Calculated properties

DFT (r2SCAN) gives hexagonal Ta2PdAl3 intermetallic in P63/mmc an average Bader volume per Ta atom of 18.1 Å3, an average Bader volume per Pd atom of 25.0 Å3 and an average Bader volume per Al atom of 9.5 Å3.
DFT (r2SCAN) gives monoclinic Ca4RuSn intermetallic in C2/c a Ca 3d projected DOS at the Fermi level (states/eV per Ca atom) of 0.33, a Ru 4d projected DOS at the Fermi level (states/eV per Ru atom) of 0.49, a Sn 5s projected DOS at the Fermi level (states/eV per Sn atom) of 0.022 and a Sn 5p projected DOS at the Fermi level (states/eV per Sn atom) of 0.37.